Computed values

At the DFT (PBEsol) level, the (110) surface of SnPbS2 (P4/mmm) (5.8 Å film) shows a nearest-neighbor distance averaged over all atoms of 2.595 Å, a slab thickness between the outermost nuclei of 2.944 Å and a shortest nearest-neighbor distance of 2.539 Å. According to DFT (PBEsol), the (100) face of NdRh2Si2 (neodymium rhodium silicide) (I4/mmm) (8.0 Å film) has a nearest-neighbor distance averaged over all atoms of 2.495 Å, a slab thickness between the outermost nuclei of 6.230 Å and a shortest nearest-neighbor distance of 2.337 Å.